We ran RPA@PBEsol//r2SCAN+rVV10 on AlMe3 adsorbed on α-cristobalite SiO2(101) with 2.4 OSiMe3 and 2.4 OH per nm² (associative (non-dissociative) adsorption at 0.61 nm⁻²) (remark: not checked against measurements; distant slab atoms move, so it may depend on the cell's size; one of several forms of this termination; counts from the monomer, though the vapour can be largely dimers) and found that its adsorption energy, defined as E(adsorbate/surface) − E(surface) − E(free adsorbate) is -0.64 eV.